| Formula | System | Theory | Remark | Isotropic ¹¹⁵In hyperfine coupling a [MHz] | Axial ¹¹⁵In hyperfine coupling b (A∥ = a + 2b) [MHz] |
|---|---|---|---|---|---|
| cubic In2O3 | germanium replacing indium adjacent to magnesium replacing indium (Ge_In–Mg_In), charge +1, spin 1/2, on the In site with 6 O at a mean 2.18 Å and the In site with 6 O at a mean 2.19 Å, about C1 symmetry, nucleus: In with 5 O at 2.09 to 2.19 Å, 2.6 Å from the atom with the most spin | DD-PBE0 on HSE06 geometries | a lower, rearranged state exists; the isotropic part lacks core polarization | -183 | 1.40 |